Computed values

| crystal | space group | system | method | remark | substitution energy [eV] |
|---|---|---|---|---|---|
| trigonal Pt₃Se₈Ta | P3̄m1, No. 164 | phosphorus-for-selenium substitution (site 2 of 4), 1 in 24 | OFR2 | doubtful: it includes the strain energy of another functional's geometry | 0.61 |